First-principles data

We ran r2SCAN+rVV10//rev-vdW-DF2 on the reaction CH3OH* → CH3O* + H* on Mo(110) precovered with 5.3 Cl per nm² (1.12 nm² cell) (remark: the same calculation in rev-vdW-DF2 missed its lab check on clean surfaces' barriers; the layer rearranges into a higher form than its reference, and a lower one may exist; any barrier to entering the layer is left out) and found that its energy of the activated complex relative to the reactant in the gas phase is -0.30 eV.
When the reaction N2H4* → 2 NH2* on Ru(10-15) precovered with 1.8 PhEt per nm² (1.69 nm² cell, PhEt: ethylbenzene) is calculated with rev-vdW-DF2 (remark: this method missed its lab check on clean surfaces' barriers; any barrier to entering the layer is left out), the energy of the activated complex relative to the reactant in the gas phase is -1.09 eV.
We ran rev-vdW-DF2 on the reaction IrCp(CO)2* → Ir(cyclo[CCHCHCHCH])(CO)2* + H* on Ir(211) precovered with 7.7 O per nm² (1.82 nm² of surface per periodic cell) (remark: this method missed its lab check on clean surfaces' barriers; further bonds break past the saddle) and found that its energy of the activated complex relative to the reactant in the gas phase is -1.48 eV and its difference in gas-referenced transition-state energy between the covered and clean surfaces (covered − clean) is 2.70 eV.
We ran optB88-vdW//rev-vdW-DF2 on the reaction Rh(C2H4)2(acac)* → Rh(CH3C(O)CHC(CH2)O)(C2H4)2* + H* on Rh(111) precovered with 5.7 NH per nm² (1.57 nm² cell, acac: acetylacetonate) (remark: the same calculation in rev-vdW-DF2 missed its lab check on clean surfaces' barriers; the barrier may be far too high, as the path may not begin at the reactant's lowest pose; any barrier to entering the layer is left out) and found that its energy of the activated complex relative to the reactant in the gas phase is 0.05 eV.